Simulation summary

Ba2 Sn2 Zn1 in C2/m, No. 12
functional: r²SCAN
number of 5p electrons per barium atom in filled states: 6.0
EF-referenced center of mass of the occupied Ba 5p partial DOS: -14.25 eV
number of 3d electrons per zinc atom in filled states: 10
EF-referenced center of mass of the occupied Zn 3d partial DOS: -7.56 eV
number of 5s electrons per tin atom in filled states: 1.7
EF-referenced center of mass of the occupied Sn 5s partial DOS: -7.25 eV

As3 La1 Zn3 in R-3, No. 148
functional: r²SCAN
ab-plane hole mass: 0.36 m_0
effective mass of holes in the c direction: 0.73 m_0

Hf1 Pd4 Sc3 in R-3m, No. 166
functional: r²SCAN
optical absorption per unit volume of a small spherical particle in water between 400 and 700 nm: 30 μm²/μm³
optical absorption per unit volume of a small spherical particle in water between 700 and 1350 nm: 6.6 μm²/μm³

C2H6Cl4STe in P21/c, No. 14
functional: r2SCAN+rVV10
theoretical minimum direct band gap: 2.70 eV
theoretical fundamental gap including spin–orbit effects: 2.48 eV

B3 Ba3 Br1 O9 Pb2 in C2221, No. 20
functional: r²SCAN
elastic tensor component C11: 76.1 GPa
elastic tensor component C12: 31.4 GPa
elastic tensor component C13: 43.5 GPa
elastic tensor component C22: 84.0 GPa
elastic tensor component C23: 39.1 GPa
elastic tensor component C33: 87.2 GPa

Cu2SiTe3 in Fdd2
functional: r2SCAN+rVV10 shifted to the HSE06 gap
n(0): 3.55
optical permittivity ε_opt: 12.6
refractive index at 589 nm: 3.45
long-wavelength Δn: 0.094
birefringence Δn at 589 nm: 0.272
photon energy at which the direct absorption coefficient reaches 1 μm⁻¹: 0.95 eV

Cr1 Pd3 Pt4 in I4/mmm, No. 139
functional: r²SCAN
V/N: 14.9 Å3/atom

Ge2 Na1 Pd3 in Imma, No. 74
functional: r²SCAN
Vzz at the Na nucleus: 0.73 ×10²¹ V/m²
electric field gradient asymmetry η at the sodium nucleus: 0.51
Na quadrupolar coupling constant CQ (absolute value): 1.84 MHz
highest-frequency Na NQR line: 0.959 MHz
Vzz at the Ge nucleus: -6.57 ×10²¹ V/m²
electric field gradient asymmetry η at the germanium nucleus: 0.99

Al1 Cr1 Ni1 O4 in P41, No. 76
functional: r2SCAN+U
number of 3d electrons per nickel atom in filled states: 8.1
Ni 3d-band center vs. VBM (occupied states): -3.32 eV
number of 3p electrons per aluminum atom in filled states: 0.6
Al 3p-band center vs. VBM (occupied states): -4.84 eV
number of 3d electrons per chromium atom in filled states: 4.1
Cr 3d-band center vs. VBM (occupied states): -1.99 eV

Ba1 Cl8 Cs4 K3 in R-3m, No. 166
functional: r2SCAN+rVV10
V/N: 35.8 Å3/atom

K1 Mn6 O24 P7 in P21/m, No. 11
functional: r2SCAN+U
number of 3p electrons per potassium atom in filled states: 6.0
K 3p-band center vs. VBM (occupied states): -12.46 eV
number of 3d electrons per manganese atom in filled states: 5.2
Mn 3d-band center vs. VBM (occupied states): -2.02 eV
number of 3p electrons per phosphorus atom in filled states: 1.1
P 3p-band center vs. VBM (occupied states): -6.55 eV

Ba4 Sn1 Te5 in I4, No. 79
functional: r2SCAN+rVV10
number of 5p electrons per barium atom in filled states: 6.0
Ba 5p-band center vs. VBM (occupied states): -12.68 eV
number of 5s electrons per tin atom in filled states: 1.9
Sn 5s-band center vs. VBM (occupied states): -5.26 eV
number of 5p electrons per tin atom in filled states: 1.9
number of 5s electrons per tellurium atom in filled states: 1.8

Os1 Sb1 Se1 in P21/c, No. 14
functional: r2SCAN shifted to the HSE06 gap
theoretical E_onset − Eg: 0.14 eV
photon energy at which the direct absorption coefficient reaches 10 μm⁻¹: 2.09 eV
589 nm absorption coefficient due to k-conserving transitions: 11 per μm
ideal solar cell efficiency for a 0.5 μm thick absorber with direct absorption only: 21.8 %

Cl1 Cu3 O8 Pb3 Sr3 in Pm, No. 6
functional: r2SCAN+U+rVV10
number of 2p electrons per oxygen atom in filled states: 5.1
EF-referenced center of mass of the occupied O 2p partial DOS: -3.24 eV
number of 3p electrons per chlorine atom in filled states: 5.7
EF-referenced center of mass of the occupied Cl 3p partial DOS: -4.18 eV

B2 Ca2 O6 Yb1 in C2/m, No. 12
functional: r²SCAN
Vzz at the Ca nucleus: -0.58 ×10²¹ V/m²
electric field gradient asymmetry η at the calcium nucleus: 0.97
Ca quadrupolar coupling constant CQ (absolute value): 0.567 MHz
highest-frequency Ca NQR line: 0.109 MHz
Vzz at the B nucleus: 2.61 ×10²¹ V/m²
electric field gradient asymmetry η at the boron nucleus: 0.14

Ca2 Cu1 Ni1 in P21/m, No. 11
functional: r²SCAN
wavelength of the reflectance dip: 420 nm
reflectivity at the bottom of the spectral dip: 51 %

YZr in Pbcm
functional: r²SCAN
number of 4d electrons per yttrium atom in filled states: 2.0
EF-referenced center of mass of the occupied Y 4d partial DOS: -1.07 eV
number of 4d electrons per zirconium atom in filled states: 3.1
EF-referenced center of mass of the occupied Zr 4d partial DOS: -1.22 eV

Fe1 Mg6 O8 V1 in Cmmm, No. 65
functional: r2SCAN+U
V/N: 9.6 Å3/atom

K2 S1 Te2 Zn2 in C2/m, No. 12
functional: r2SCAN + SOC
spin-orbit splitting energy Δ0 of the valence band: 0.58 eV
hole-band spin splitting: 0.00 meV
valence-band spin-splitting coefficient α: 0.00 eV Å
conduction band spin-splitting energy: 0.00 meV
k-linear conduction-band spin-splitting coefficient: 0.00 eV Å

Co2 Si4 Y3 in C2/m, No. 12
functional: r²SCAN
number of 4d electrons per yttrium atom in filled states: 2.3
EF-referenced center of mass of the occupied Y 4d partial DOS: -2.62 eV
number of 3d electrons per cobalt atom in filled states: 7.9
EF-referenced center of mass of the occupied Co 3d partial DOS: -2.11 eV
number of 3p electrons per silicon atom in filled states: 2.9
EF-referenced center of mass of the occupied Si 3p partial DOS: -3.15 eV

C6H13NO3 in P-1, No. 2
functional: r2SCAN+rVV10
minimum H–N interatomic distance: 1.06 angstrom
minimum C–H interatomic distance: 1.09 angstrom
minimum C–O interatomic distance: 1.26 angstrom

Ba2 Cu1 Ge1 Si2 in Fmmm, No. 69
functional: r²SCAN
E_f: -0.53 eV atom⁻¹

Ca2Pt5Si3 in Ibam
functional: r²SCAN
E_f: -1.01 eV atom⁻¹

YbB2 in P6/mmm
functional: r²SCAN
density: 9.32 g/cc
observed: density = 9.47 g/cm³ (hexagonal, theoretical (X-ray) density)

In3AlO6 in R-3
functional: r²SCAN
elastic tensor component C11: 309 GPa
elastic tensor component C12: 123 GPa
elastic tensor component C13: 130 GPa
elastic tensor component C33: 255 GPa
elastic tensor component C44: 75.7 GPa
elastic tensor component C14: -10.3 GPa

Ir1 La2 Mg1 Sr1 in P4/mmm, No. 123
functional: r²SCAN
imaginary dielectric function ε2 (interband only) at 3 eV: 8.3
imaginary dielectric function ε2 (interband only) at 5 eV: 5.3

Al2 Ga1 Ti9 in P4/mmm, No. 123
functional: r²SCAN
E_f: -0.29 eV atom⁻¹

CaBiO3 in R3
functional: r²SCAN
elastic tensor component C15: 8.0 GPa

Hf2RuB2 in P4/mbm
functional: r²SCAN
imaginary dielectric function ε2 (interband only) at 0.5 eV: 31
imaginary dielectric function ε2 (interband only) at 0.75 eV: 27
imaginary dielectric function ε2 (interband only) at 1 eV: 22
imaginary dielectric function ε2 (interband only) at 1.25 eV: 24
imaginary dielectric function ε2 (interband only) at 1.5 eV: 26
imaginary dielectric function ε2 (interband only) at 2 eV: 20

Co5 Mn1 Se8 in F-43m, No. 216
functional: r²SCAN
average electron effective mass: 0.99 m_0

Mg2 Ru1 Zn3 in R-3m, No. 166
functional: r²SCAN
remark: metallic, and in good metals electrons carry most of the heat
bulk modulus divided by modulus of rigidity: 2.06
longitudinal sound velocity: 5.24 km s⁻¹
transverse acoustic velocity: 2.84 km s⁻¹
average sound velocity: 3.17 km s⁻¹
TD: 377 K
κL,min: 0.97 W/mK

Ir7 Ni3 in C2/m, No. 12
functional: r²SCAN
plasma energy: 5.03 eV
RMS Fermi velocity: 3.67 ×10⁵ m/s
ρ0 × λ: 7.96 ×10⁻¹⁶ Ω m²
minimum plasma energy ħω_p: 4.15 eV
largest principal plasma frequency: 5.75 eV
ρλ product along the best axis: 6.31 ×10⁻¹⁶ Ω m²